DFT results

Pt4B (0001) surface in R-3m, rhombohedral, t_film = 21.0 Å by r2SCAN+SOC → computed bandgap 0.00 eV